Calculated properties

| Formula | Space group | System | Functional | Remark | Result |
|---|---|---|---|---|---|
| TaRu3Al2 | P4/mmm, #123 | - | DFT (LDA) | - | DOS within ~0.4 eV of EF 0.439 states/eV per atom |
| Zn4CdIn3Ga4 | I4mm, #107 | - | DFT-HSE06 | doubtful: it includes the strain energy of another functional's geometry | formation energy per atom 0.07 eV atom⁻¹ |
| Cs2K4IBr5 | Cmmm, #65 | - | DFT-PBEsol | - | formation energy per atom -1.79 eV atom⁻¹ |
| TiCo3 | R-3m | (0001) surface, 6.1 Å film | DFT-PBEsol | - | work function Φ 4.92 eV |
| Ba2PdAu6Si | R-3m, #166 | neutral Ba self-interstitial, 30-site supercell | DFT-HSE06 | - | DOS within ~0.4 eV of EF 0.344 states/eV per atom |
| Zn12In | C2/m, #12 | - | DFT (LDA) | - | DOS within ~0.4 eV of EF 0.317 states/eV per atom |
| Na2TlSbI6 | R3, #146 | Mg dopant on a Na site (site 1 of 2), on 1 of 8 sublattice sites | DFT-PBEsol | - | net spin magnetization integrated over the cell 0.999 Bohr magnetons; largest single-site spin moment (m_max) 0.112 Bohr magnetons |
| AcScTeO6 | P312 | (11-20) surface, 5.4 Å film | r2SCAN+rVV10 | - | E_vac − E_VBM 6.84 eV |
| Hf3ZrS5Se3 | P3m1 | Lu substituting for Hf (site 2 of 3), 1 in 9 | r2SCAN+D3(BJ)-ATM | - | calculated energy of the lowest unoccupied state relative to the highest occupied state 0.000 eV |
| Co3PdNi2 | P3m1, #156 | (11-20) slab, 7.6-Å-thick slab | r2SCAN+rVV10 | - | work function Φ 4.38 eV |
| Hf3Zr3In | P63/m, #176 | neutral Hf-site vacancy, 28-atom cell, μi = μi(pure element) | MS-PBEl | doubtful: it includes the strain energy of another functional's geometry | formation energy 2.17 eV |
| Au12Ag3Al | P4/mmm, #123 | Hg dopant on an Au site (site 2 of 5), on 1 of 24 sublattice sites | r2SCAN+D3(BJ) | - | energy of substitution 0.68 eV |
| YPtAg2 | I4/mmm, #139 | (100) slab, 4.0-Å-thick slab | DFT-r2SCAN | - | work function Φ 3.36 eV |
| Mn2CrGeS6 | R3, #146 | neutral Cr-on-Mn antisite (site 1 of 2), 30-atom cell, μi = μi(pure element) | DFT-HSE06 | doubtful: it includes the strain energy of another functional's geometry | formation energy -0.03 eV |
| Y2Pd4ZnSi3 | P-4m2, #115 | neutral Y self-interstitial, 30-atom cell, μi = μi(pure element) | r2SCAN+SOC | doubtful: it includes the strain energy of another functional's geometry | formation energy 3.12 eV |
| Zr2TiN3 | P-62c, #190 | - | LAK | - | DOS within ~0.4 eV of EF 0.546 states/eV per atom |